Calculated properties

CdZnI3Br (space group P1) by rVV10 -> incompressibility 10 GPa
TaRu$_{2}$Cu (space group I$\bar{4}$m2) by MACE-MPA-0 (machine-learned potential) -> incompressibility 229 GPa
CaAs$_{2}$N$_{4}$ (space group Cc) by PET-OMat-S (machine-learned potential) -> incompressibility 66 GPa
Ta$_{3}$Nb$_{2}$Ag (space group P4/mmm) by SevenNet-l3i5 (machine-learned potential) (remark: doubtful: it relaxed to a cell whose proportions differ from the given one's by over 8%) -> incompressibility 184 GPa
Hf$_{4}$CuN$_{2}$S (space group P$\bar{6}$m2) by PET-OMat-S (machine-learned potential) -> incompressibility 157 GPa
V$_{2}$Rh$_{3}$Ir$_{3}$ (space group P$\bar{6}$m2) by PET-MAD-S 1.6 (machine-learned potential) -> incompressibility 263 GPa
Mg$_{2}$Hg$_{2}$SeTe$_{3}$ (space group P3m1) by PBEsol -> incompressibility 40 GPa
Ti$_{4}$RuIrSi$_{4}$ (space group C2/m) by PBEsol -> incompressibility 188 GPa
Mg4RhNi (space group I422) by HSE06 -> incompressibility 65 GPa
SrZn$_{2}$GaGe (space group I4mm) by PBEsol -> incompressibility 63 GPa
Mg2GaSi (space group Amm2) by HSE06 -> incompressibility 61 GPa
Nb$_{2}$Ir$_{3}$Pt$_{3}$ (space group Fmmm) by HSE06 -> incompressibility 318 GPa